DFT results

YCo3C (Pm-3m) by r2SCAN meta-GGA → unscreened plasma energy of free electrons 2.92 eV, lowest plasmon 14.94 eV, sunlight absorbed by an opaque piece 53 %, daylight through a 10 nm film 24 %, mean interband ε2 from 800 to 2500 nm 16
SrCa2Sb2 (P-3m1, No. 164) by r2SCAN+rVV10 → hole mass (in the ab plane) 1.8 m_e, hole mass (along c) 0.28 m_e
CdThMo3O12 (P63/m, No. 176) by r2SCAN meta-GGA → nearest neighbours (Mo–O) 1.75 Å, nearest neighbours (Cd–O) 2.31 Å, nearest neighbours (Th–O) 2.45 Å
Ta5Ge3 (I4/mcm, No. 140) by r2SCAN meta-GGA → states at the Fermi level 0.38 per eV per atom
Pd3PtAg4 (Immm) by r2SCAN meta-GGA → unscreened plasma energy of free electrons 6.44 eV, least unscreened plasma energy over polarisations 5.70 eV, plasmonic quality −ε1/ε2 at 633 nm 0.60, sunlight absorbed by an opaque piece 32 %, daylight through a 10 nm film 32 %, width of hyperbolic range 0.00 eV
K3BeCl5 (I4/mcm) by r2SCAN+rVV10 shifted to the HSE06 gap → onset of direct absorption at 1 per μm 6.92 eV, theoretical onset above band gap 0.24 eV, onset of direct absorption at 10 per μm 7.94 eV, direct absorption at 589 nm 0.00 per μm, efficiency of an ideal solar cell 0.5 μm thick by direct absorption 0.0 %
Mg14CrAl (Amm2) by r2SCAN meta-GGA → net magnetic moment 0.0 μB per atom
BaRh2Zn (R3m) by r2SCAN meta-GGA → wavelength (dip in reflectance) 440 nm, reflectance (dip in reflectance) 44 %
YZrNbN3 (P21/m, No. 11) by r2SCAN meta-GGA → electrons per atom (filled shells, N 2p) 4.1, band centre from the Fermi level (filled shells, N 2p) -4.23 eV
MnFe2Ge2 (Pmma, No. 51) by r2SCAN meta-GGA → states at the Fermi level 0.45 per eV per atom
NaPdUS3 (Cmcm) by r2SCAN meta-GGA → energy above hull 56 meV/atom, cohesive energy 4.61 eV/atom, density 5.94 g/cm³, formation energy with spin-orbit coupling -1.366 eV/atom
Ba2Sr (Cm, No. 8) by r2SCAN meta-GGA → theoretical band gap 0.0 eV
Ta5CrRu4 (P4/mmm, No. 123) by r2SCAN meta-GGA → interband ε2 (3 eV) 25, interband ε2 (5 eV) 15
YPt2Ga3 (P6/mmm, No. 191) by r2SCAN meta-GGA → plasma frequency 5.62 eV, rms Fermi velocity 7.99 ×10⁵ m/s, resistivity times mean free path 13.7 ×10⁻¹⁶ Ω m², lowest plasma frequency 5.49 eV, highest plasma frequency 5.87 eV, resistivity times mean free path along best axis 13.5 ×10⁻¹⁶ Ω m²
Tl3CeSc2S6 (C2/m, No. 12) by r2SCAN+rVV10 → sizes of spin moments (with spin-orbit coupling, Ce) 0.97 μB, net spin moment (with spin-orbit coupling) 0.99 μB per formula unit
C23H27BrO4 (P1, No. 1) by r2SCAN+rVV10 → field gradient Vzz (Br) 73.4 ×10²¹ V/m², field gradient's asymmetry (Br) 0.12, quadrupole coupling size (Br) 548 MHz, highest NQR line (Br) 275 MHz
AgSnF6 (P-1, No. 2) by r2SCAN meta-GGA → nearest neighbours (Sn–F) 1.93 Å, nearest neighbours (Ag–F) 2.11 Å
Pt2CuAg (R-3m, No. 166) by r2SCAN meta-GGA → states at the Fermi level per eV per atom of its element (Pt 5d) 0.51, states at the Fermi level per eV per atom of its element (Cu 3d) 0.13, states at the Fermi level per eV per atom of its element (Ag 4d) 0.034
Ba3Pa2O5N2 (I4/mmm, No. 139) by r2SCAN meta-GGA → distance to the next valence band 0.27 eV
La2Au4Sn3Ge (P-4m2, No. 115) by r2SCAN meta-GGA → absorption of a small sphere in water (400 to 700 nm) 15 μm²/μm³, absorption of a small sphere in water (700 to 1350 nm) 5.8 μm²/μm³
TiPd8Cu2 (C2/m, No. 12) by r2SCAN meta-GGA → colour CIELAB (L*) 86, colour CIELAB (a*) 2, colour CIELAB (b*) 3, colour CIELAB (C*) 3
CaMnFeC2 (I-4m2, No. 119) by r2SCAN meta-GGA → permittivity at 633 nm (ε1) 0.82, permittivity at 633 nm (ε2) 10
Sb3O2F5 (P2/c, No. 13) by r2SCAN+rVV10 → mean Bader basin volume (Sb) 19.7 Å³, mean Bader basin volume (O) 13.4 Å³, mean Bader basin volume (F) 15.3 Å³
Mg9GaSn2 (P4/mmm) by r2SCAN meta-GGA → wavelength (dip in reflectance) 470 nm, reflectance (dip in reflectance) 74 %
CrB-type NdGa by r2SCAN meta-GGA → mean interband ε2 from 800 to 2500 nm 24
U2Tc3Si5 (P4/mnc, No. 128) by r2SCAN meta-GGA → bulk modulus 163 GPa
Rb2CoBr5 (Pmmm, No. 47) by r2SCAN+U+rVV10 → net magnetic moment 0.0 μB per atom
C13H9N3O (Cc, No. 9) by r2SCAN+rVV10 → distance to the next valence band 0.00 eV
C27H20Br2O3 (P1, No. 1) by r2SCAN+rVV10 → elastic constant (C44) 4.4 GPa, elastic constant (C55) 4.2 GPa, elastic constant (C66) 6.0 GPa, elastic constant (C14) 2.2 GPa, elastic constant (C15) -0.3 GPa, elastic constant (C16) -1.0 GPa
ScNiRuAl (F-43m, No. 216) by r2SCAN meta-GGA → interband ε2 (3 eV) 13, interband ε2 (5 eV) 16
C16H14N4O4 (P-1, No. 2) by r2SCAN+rVV10 → energy above hull 324 meV/atom, cohesive energy 5.03 eV/atom, density 1.58 g/cm³
BaLaAgTeSe2 (Cmcm, No. 63) by r2SCAN+rVV10 (remark: elastically unstable) → elastic constant (C44) -17.8 GPa, elastic constant (C55) 22.0 GPa, elastic constant (C66) 30.7 GPa